compound & space group & system & theory & remark & average transverse strain [%] \\
\hline
Ni$_2$AlFe & P4/mmm & +1.5% [001] uniaxial strain & PBE & - & -0.653 \\
hexagonal NbB$_2$ & - & -1% [0001] uniaxial strain & PBEsol & - & 0.276 \\
ordered Ga$_{0.5}$Al$_{0.5}$Bi & P$\bar{4}$m2 & +1% [001] uniaxial strain & PBE & - & -0.334 \\
ordered MoSe$_{1.5}$Te$_{0.5}$ & P3m1 & -1.5% [11$\bar{2}$0] uniaxial strain & PBE+D3(BJ) & - & 0.275 \\
CsPbFBr2 & P4/mmm & -2.25% uniaxial strain along [110] & LDA & - & 0.919 \\
GaAlNP & P3m1 & +2.4% [11$\bar{2}$0] uniaxial strain & PBEsol & - & -0.668 \\
KLi6BiO6 & R-3m & +0.5% uniaxial strain along [1-100] & PBE & - & -0.144 \\
Ti$_2$VCN$_2$ & P$\bar{3}$m1 & -1.6% [0001] uniaxial strain & PBE & doubtful & 0.403 \\
ordered W$_{0.75}$Mo$_{0.25}$O$_3$ & P4 & -2% [001] uniaxial strain & PBEsol & - & 0.385 \\
ordered HgSe$_{0.8}$Te$_{0.2}$ & I$\bar{4}$m2 & -1% [001] uniaxial strain & PBEsol & - & 0.422 \\
Al2NP & P3m1 & +1.2% uniaxial strain along [1-100] & PBE & - & -0.286 \\
Tl$_2$CdSnTe$_4$ & I$\bar{4}$2m & -0.75% [110] uniaxial strain & PBE & - & 0.176 \\